According to r2SCAN, Ba2Pd4GaSn3 (P-4m2) has a volume of 23.8 Å³ per atom.